Calculated properties

formula; system; functional; remark; result
a-Ga-Zn-O (cation ratio Ga:Zn = 2:1); "O atom (bonded to 2 Ga and 1 Zn; 2.78 Å from the defect) at an O vacancy holding two H (charge 0; as two H on metals; the missing O was bonded to 2 Ga and 1 Zn; nearest metals Ga at 2.0 Å, Zn at 2.0 Å, Ga at 2.3 Å, Ga at 3.2 Å and Ga at 3.2 Å)"; HSE06 on r²SCAN geometries; "such values missed their lab check; a learned potential made the glass"; ¹⁷O quadrupolar coupling constant C_Q 4.95 MHz
gas-phase reaction of Ru(CO)3 with GeH4 giving the oxidative-addition product RuH(GeH3)(CO)3; -; ωB97M-V//ωB97X-D3(BJ); this method missed its lab check on activation energies; enthalpy of the singlet transition state for step 2 of 2 relative to the separated reactants at 298 K -126.0 kJ/mol